Calculated properties

Compound  Case  Theory  Remark  Result
(2×1)-reconstructed Si(001) slab with the remaining surface sites capped by H atoms  reaction Br* + H* → HBr(g) (recombinative desorption) at facing atoms of two dimer rows (Si-Br and Ge-H), calculated in a cell of 2.36 square nanometers  RPBE//r2SCAN+rVV10  r2SCAN+rVV10 missed its lab check on barriers; no saddle was found  activation barrier 2.51 eV
Ge(100)-(2×1)-H with singly H-terminated dimer atoms  reaction Ge-H* + ZnEt2 → Ge-Et* + ZnHEt (ligand's swap with surface hydrogen), cell cross-section 1.28 nm² parallel to the surface  ωB97M-V//r2SCAN+rVV10 with a CCSD(T) cluster correction  not checked against measurements  activation barrier (from the adsorbed state) 1.66 eV; transition-state energy (relative to the separated reactants) 1.04 eV; reverse barrier (from the adsorbed products) 1.75 eV; overall barrier (largest rise from any state to a later one, desorption included) 1.66 eV
amorphous SiO2 with 1.4 free OH per nm²  etch step (*O)2SiF2 + HF(g) + NH3(g) → (*O)SiF3 + *OH + NH3(g) (HF breaking the Si-O back bond, with NH3 as the proton's relay; once the site has reacted with 1 HF), at the Si that starts bonded to F at 1.58, F at 1.58, O at 1.59 and O at 1.60 Å, whose 1.60 Å bond breaks, 1.45 nm² cell  RPBE//r2SCAN+rVV10  r2SCAN+rVV10 missed its lab check on barriers; a better way to the gas may need less; a higher saddle may lie on the way; no saddle was found; one patch of a glass that a learned potential made; one site of one small amorphous model; the surface is metastable, as it has a lower form  activation barrier (from the start of the path) 0.29 eV
H/Si(100)-(2×1) with H-Si-Si-H dimers  etch step H2O2(g) → H2O (near the surface, with no covalent bond to it) + O (on the site's neighbour Si and a further Si), with the surface's Si-Si and As-Si parted (the first reaction of H2O2 near the Si-Si back bond of (*Si)2(*SiH)SiH; doped with As; As in place of a subsurface Si, two bonds from the site), computational cell spanning 1.18 nm² in the surface plane  RPBE//r2SCAN+rVV10  r2SCAN+rVV10 missed its lab check on barriers; a state is metallic, and so sensitive to the k-mesh; another bond may react more easily; for very heavy doping, and the dopant's effect is uncertain by about 0.1 eV  activation barrier (from the adsorbed state) 0.16 eV; transition-state energy (relative to the separated reactants) 0.30 eV; reverse barrier 3.86 eV; overall barrier (largest rise from any state to a later one) 0.30 eV
hydroxylated Al2O3(0001) of the α phase, with 15.3 bridging OH groups per nm²  reaction O-H* + Al(OMe)3 → O-Al(OMe)2* + MeOH (first ligand exchange), calculated in a cell of 1.37 square nanometers  RPBE//r2SCAN+rVV10  r2SCAN+rVV10 missed its lab check on barriers  activation barrier (from the adsorbed state) 0.31 eV; transition-state energy (relative to the separated reactants) -0.77 eV; reverse barrier (from the adsorbed products) 0.17 eV
β-Si3N4(0001) slab covered with 6.0 Cl/nm² and 6.0 NH/nm²  etch step (*N)SiCl3 + Cl2(g) → *NCl + SiCl4(g) (Cl2 breaking the last Si-N back bond; once the site has reacted with 2 HCl), computational cell spanning 1.50 nm² in the surface plane  r2SCAN+rVV10  this method missed its lab check on barriers; a lower path may exist; includes the strain of a crowded layer  activation barrier (from the adsorbed state) 2.02 eV; transition-state energy (relative to the separated reactants) 1.80 eV; reverse barrier (from the adsorbed products) 2.99 eV; overall barrier (largest rise from any state to a later one, desorption included) 2.02 eV
otherwise clean InP(111)A (2×2)  reaction CH3* + H* → CH4(g) (recombinative desorption) at two bonded surface atoms (In-CH3 and P-H), cell cross-section 1.80 nm² parallel to the surface  RPBE//r2SCAN+rVV10  r2SCAN+rVV10 missed its lab check on barriers; a higher saddle may lie on the way  activation barrier 1.73 eV; reverse barrier (from the adsorbed products) 2.28 eV